Calculated properties

We ran TM on the (100) facet of scandium aluminum silicide (Sc2AlSi2) (P4/mbm) (9.8 Å film) (remark: doubtful: it includes the strain energy of another functional's geometry) and found that its surface energy σ is 1.8 J/m2.